Computed values

r²SCAN gives the (110) surface plane of TaMnFeSn (#216) (d_slab = 6.4 Å) a largest spin moment on one atom of 3.843 μB. PBEsol gives Y3InS (Cmcm) a volume of 25.4 Å³ per atom.